First-principles data

Rh3IrAl4 intermetallic in P4/mmm, #123 by LAK => computed energy gap 0.00 eV
Lu2FeO4 in I4/mmm, on the lattice of La2FeO4 by r²SCAN => computed energy gap 0.00 eV
scandium indium aluminum nitride (ScInAlN3) in P3m1, #156, -2.4% uniaxial deformation along [0001] by GGA-PBEsol => computed energy gap 1.05 eV
Sr3Tl intermetallic in P4/mmm, #123 by HSE => computed energy gap 0.00 eV
hcp nickel in P63/mmc, #194, -3% biaxial strain in (10-10), no Poisson relaxation by r²SCAN => computed energy gap 0.00 eV [experiment: unstrained Ni (phase not stated): band gap = 0 eV (a metal, no gap)]
ordered MgGeP1.5As0.5 in Pm, #6, -3% uniaxial deformation along [001] by r²SCAN => computed energy gap 0.00 eV
Mn3NP in Cmcm, #63, non-spin-polarized by LDA => computed energy gap 0.00 eV
rubidium tin oxide (Rb2Sn2O3) in R-3m, #166, [1-100], [0001] shear strain component = +1.2% by optB88-vdW => computed energy gap 1.17 eV
MgSc2SiO6 in R-3, #148 by DSH => computed energy gap 8.08 eV
CsCrSO6 in P312, #149, at the lattice parameters of CsMoSO6 by HSE => computed energy gap 1.52 eV
Hf5RhCo4 intermetallic in P4/mmm, #123 by LDA => computed energy gap 0.00 eV
C5H12Cl2N4OZn in P-1, at 1.5 GPa by r2SCAN+D3(BJ) => computed energy gap 4.67 eV
Co3Ni intermetallic in R-3m, #166, +3% equibiaxial strain in (0001) by r²SCAN => computed energy gap 0.00 eV
NaCl-type mercury selenide, rock-salt (B1) input geometry by HSE => computed energy gap 0.00 eV [experiment: HgSe (F-43m): band gap = 0.0 eV (zero-gap material)]
LuRhH6 in R-3m by HSE => computed energy gap 1.67 eV
Bi2S3O10 in C2/c, on the lattice of Bi2Se3O10 by r²SCAN => computed energy gap 3.90 eV
MgCdCoAs2O8 in P1, #1, +0.8% equibiaxial strain in (001) by r2SCANh => computed energy gap 2.63 eV
IrNi3Cu4 in I4/mmm, at 15 GPa by HSE => computed energy gap 0.00 eV
C18H18Br2N2O2 in P-1, #2, at a pressure of 1 GPa by GW (G₀W₀@PBEsol) => computed energy gap 5.32 eV
lithium rhodium silicide (LiRhSi2) in P21/m, #11, at the lattice parameters of MgRhSi2 by HSEsol => computed energy gap 0.00 eV
IrCo2AgAl4 in C2/m, C2/m order by HISS => computed energy gap 0.00 eV
CrB-type scandium monosilicide, at a pressure of 2 GPa by vdW-DF => computed energy gap 0.00 eV [experiment: ScSi (Cmcm) at ambient pressure: band gap = 0 eV (metallic, no gap)]
Ca2NiO3F in P4/nmm by GGA-PBEsol => computed energy gap 0.00 eV
Rh2Al3 intermetallic in Fddd, #70 by LDA => computed energy gap 0.00 eV
ZrPt5Co2 in I4/mmm by GGA-PBEsol => computed energy gap 0.00 eV
Co2Sn3Pb in Fmm2, on the lattice of Rh2Sn3Pb by optB86b-vdW => computed energy gap 0.00 eV
ordered MoReS1.5Te2.5 in P3m1, #156, at a pressure of 1.5 GPa by rVV10 => computed energy gap 0.00 eV
lanthanum gold aluminum germanide (La2Au3Al4Ge) in P-4m2, #115 by r2SCAN-L => computed energy gap 0.00 eV
ZrSnS2Se2 in P3m1, #156, +1.2% equibiaxial strain in (0001) by HSE06@PBE => computed energy gap 1.43 eV
ZrFe2Sn intermetallic in Fm-3m, #225, at the lattice parameters of ZrRu2Sn by r²SCAN (remark: doubtful: the cells may be in different spin or electronic states, so their differences needn't come from the stated change) => computed energy gap 0.00 eV
lanthanum bismuth telluride (La2BiTe) in Cmme, #67, +0.75% equibiaxial strain in (001) by HSE => computed energy gap 0.00 eV
hafnium tin oxide (HfSn3O8) in P2, #3, at a pressure of 3 GPa by GGA-PBEsol => computed energy gap 2.38 eV